First-principles data

| compound | space group | system | functional | remark | result |
|---|---|---|---|---|---|
| amorphous Y2O3 | - | one H2 molecule, at one cell's lowest site, centred 2.44 Å from the nearest atom of the undisturbed glass, closest contact H to O 2.27 Å | PBE0-D3(BJ) on r²SCAN+rVV10 geometries | not checked against measurements; a learned potential made the glass; for the intact gas, which may also react with the glass | solution energy (from the free gas, negative if bound) -0.02 eV |
| clean Mo(110) | - | intact adsorbed SiPh(OMe)3, coverage 0.65 per nm² | r²SCAN on r²SCAN+rVV10 geometries | - | work function with the adsorbate 3.35 eV |
| monoclinic hafnium oxide | P2_1/c, monoclinic | Ca–Li complex (Ca_Hf–Li_i), charge 0, spin 1/2, about C1 symmetry, nucleus: Hf with 7 O at 2.05 to 2.24 Å, 2.12 Å from the atom with the most spin | HSE06 hybrid DFT | this charge is never the stable one | net spin on the atom (in its Voronoi cell) -0.006 electrons; net p spin on the atom (in its PAW sphere) -0.001 electrons; net d spin on the atom (in its PAW sphere) -0.006 electrons |
| monoclinic zirconia | P2_1/c, monoclinic | Ti–F complex (Ti_Zr–F_i), charge -2, spin 1/2, about C1 symmetry, nucleus: Ti with 7 O at 1.97 to 2.44 Å, part of the defect and with the most spin | PBEsol on HSE06 geometries | not checked against measurements | quadrupole coupling eQVzz/h of ⁴⁷Ti 26.6 MHz |
| In3AlAs4 | P-43m | interstitial Pd, an ordered alloy, with the pure elements as reservoirs | r²SCAN+rVV10 with HSE06 band edges | a lower state may be missing; not checked against measurements | formation energy with Fermi level in mid gap 0.82 eV; most stable charge with Fermi level in mid gap 0.00 e |
| polar o-phase (Pca21) ZrO2 (100) film with 6 layers of metal ions and vacuum on both sides | - | polar axis c, 1×2 cell, bare, doped with 1 Hf for Zr per 51 Å² cell, dopants in the second cation layer | LDA on r²SCAN+rVV10 geometries | not checked against measurements; the doped film is only metastable | solution energy (taking up monoclinic HfO2 and giving off monoclinic ZrO2) 0.046 eV per Hf; change on doping in the vacuum-level step (face near the dopants minus far face) -0.02 eV |
| Mo/Si-terminated tetragonal MoSi2(110) with one Mo atom at 0.1 Å depth replaced by Nb | - | - | r²SCAN+rVV10 on rescaled rev-vdW-DF2 geometries | the same calculation in rev-vdW-DF2 missed its lab check on pure metals | substitution energy (Nb taken from solid Nb, Mo returned to solid Mo) -0.15 eV; segregation energy (from the like site 4.6 Å deep, negative if this site is favored) -0.39 eV |
| 5-atom Re cluster on a free-standing MoS2 monolayer with 1/16 of the top-layer S atoms removed | - | - | r²SCAN+rVV10 | this method missed its lab check; reactions weren't searched for, so a lower one may exist | energy of a form that breaks surface bonds, relative to the lowest intact form -1.56 eV |
| bare MgO(100) | - | band of the antisymmetric C-H stretch of CH3 bonded to Mg and Si (mixed with the antisymmetric C-H stretch of CH3 bonded to Si; 2 modes per cell) at the reacting site after the step SiMe3(NMe2) → SiMe3* + NMe2*, 1.4 nm² cell | r²SCAN+rVV10 | the product may have lower forms | mean length of the stretching bonds 1.096 Å; Cartesian force constant between the bond's two atoms (along the bond) 29.8 eV/Å²; share of the named motion in the band 78 % |
| HfO2/SiO2 on Si0.5Ge0.5(001) strained to Si | - | Si dangling bond (backed by two Si and one Ge) (charge -1; 0.2 Å into the Si0.5Ge0.5 from the Si0.5Ge0.5/SiO2 interface at the channel's upper face; nearest its centre are Si at 0.0 Å, Si at 2.4 Å and Si at 2.4 Å) in a stack | PBEsol on HSE06 geometries | atoms' shifts narrowly missed their lab check; one small model of the interface; the alloy is an ordered stand-in | initial-state Si 2p binding-energy shift caused by the defect (one atom 0.0 Å from the defect's centre) -0.94 eV; initial-state Si 2p binding-energy shift caused by the defect (one atom 2.4 Å from the defect's centre, the lower in value of 2 sorts there) -0.50 eV; initial-state Si 2p binding-energy shift caused by the defect (one atom 2.4 Å from the defect's centre, the higher in value of 2 sorts there) -0.40 eV; initial-state Ge 2p binding-energy shift caused by the defect (one atom 2.5 Å from the defect's centre) -0.44 eV; initial-state O 1s binding-energy shift caused by the defect (one atom 3.4 Å from the defect's centre) -0.43 eV; initial-state Si 2p binding-energy shift caused by the defect (one atom 3.8 Å from the defect's centre) -0.29 eV |
| amorphous In-Zn-O with In:Zn = 1:3 | - | O atom (bonded to 1 In and 3 Zn at 1.95 to 2.48 Å), defect-free, quenched sample 7 | HSE06 on r²SCAN geometries | such values missed their lab check; a learned potential made the glass | quadrupole coupling C_Q of ¹⁷O 4.44 MHz |
| 4H-silicon carbide | - | P–Ti complex (PSi–TiSi), 4H polytype, charge 0, spin 1/2, on the quasi-cubic site of Si and the quasi-cubic site of Si, about C1 symmetry, nucleus: Si with 4 C at 1.84 to 1.89 Å, 3.09 Å from the atom with the most spin | HSE06 hybrid DFT | the isotropic part lacks core polarization | principal ²⁹Si hyperfine value (smallest in size) -22.5 MHz; principal ²⁹Si hyperfine value (middle in size) -22.9 MHz; principal ²⁹Si hyperfine value (largest in size) -28.0 MHz |